First-principles data

MgCd2Hg2S5 [Imm2], V_{Hg}^{0} (site 2 of 2), 30-atom cell, from the pure elements by GGA-PBEsol (remark: doubtful) => defect formation energy 2.92 eV
In7GaAsSb7 [P1], V_{In}^{0} (site 5 of 7), 48-atom cell, from the pure elements by AM05 (remark: doubtful: it includes the strain energy of another functional's geometry) => defect formation energy 2.78 eV
Nb6PdGa [Pm-3], Pd_{Ga}^{0}, 32-atom cell, from the pure elements by r2SCAN+rVV10 => defect formation energy -0.07 eV
Hf3SnO8 [C2/m], V_{O}^{0} (site 2 of 3), 36-atom cell, from the pure elements by r2SCAN+rVV10 => defect formation energy 5.15 eV